DFT results

crystal; space group; theory; remark; formation enthalpy [eV/atom]
Cr23C6-type Co₂₃B₆; -; r2SCAN+rVV10; doubtful: it includes the strain energy of another functional's geometry; -0.11
KRbTiBrCl5; Imm2; DFT-PBEsol; -; -1.83